Calculations on B27 TiSi with GGA-PBEsol yield a D(E) averaged from about 0.4 eV below to about 0.4 eV above E_F of 0.400 states/eV per atom.

With GGA-PBEsol, we obtain for a Ge dopant on a Sb site in monoclinic Al3PAsSb in Cm, no. 8 (1 out of 6) a cell parameter a of 13.51 Å, a unit-cell parameter b of 3.992 Å, a cell parameter along the c axis of 5.807 Å, an average nearest-neighbor distance at the 4-coordinate dopant site of 2.481 Å and a volumetric strain based on volume per atom of -1.264 %.

Calculations on the (001) surface of Ir2Al9 in P21/c (13.1 Å film) with LDA (remark: doubtful: it includes the strain energy of another functional's geometry) yield a surface energy per unit area of 1.89 J m-2.

Calculations on Fe3Co5Pt2 in P4/mmm with MACE-MPA-0 (machine-learned potential) yield a C44 of 135.8 GPa.

Calculations on a hexagonal W-Rh compound WRh3(0001) slab in P6_3/mmc, no. 194 (10.8 Å thick) with GGA-PBEsol yield an E_vac − E_F of 5.32 eV.

Calculations on a monoclinic Ga3AlAs2P2(010) slab in Cm, no. 8 (9.8 Å thick) with GGA-PBE yield an E_vac − E_CBM of 4.30 eV.

With rSCAN, we obtain for a neutral Te monovacancy (site 5 of 6) in a sheet of Bi3SbTe6 (20-atom supercell, elemental reference states) (remark: doubtful: it includes the strain energy of another functional's geometry) a defect formation enthalpy ΔH_f of 1.54 eV.

Calculations on tetragonal ordered LiCl0.5Br0.5 in P4/mmm, no. 123 with HSE06@PBE yield a computed bandgap energy of 6.64 eV.